FeNi7 (P4/mmm), neutral iron-on-nickel antisite (site 3 of 3), Ni-rich limit, 32-atom supercell by r²SCAN+rVV10 (remark: doubtful: it includes the strain energy of another functional's geometry) -> formation energy -0.1 eV
FeCo5Ga4 (P4/mmm), (110) surface, 8.0 Å film by PET-OMat-S (machine-learned potential) -> γ_surf 1.5 J/m^2
hexalithium uranate (R-3m), nitrogen dopant on an oxygen site, 1/24 substitution by DD-r²SCANH (remark: doubtful) -> computed largest spacing between adjacent energy levels near the Fermi level 3.901 eV
TaSnSe4 (C2/m), two-dimensional crystal, 2L by rVV10 (remark: doubtful) -> electron work function 5.5 eV